DFT results

Q: What does HSE06 give for Hg2As3Cl (C2/c)?
A: The calculated electronic band gap is 1.54 eV.